formula & space group & case & method & remark & A(⁷Li) principal value (smallest in magnitude) [MHz] & intermediate-magnitude principal value of the ⁷Li hyperfine tensor [MHz] & largest-magnitude principal value of the ⁷Li hyperfine tensor [MHz] \\
\hline
InGaZnO4 & P2/m & Li on Zn's site next to N on O's site, Ga and Zn ordered in rows, charge +1, spin 1/2, on the O site with 2 Ga and 2 Zn at a mean 2.03 Å, about C1 symmetry, nucleus: Li with 4 O at 1.85 to 2.05 Å, part of the defect, 3.1 Å from the atom with the most spin & HSE06 & this charge is never the stable one & -0.60 & -0.83 & 1.22 \\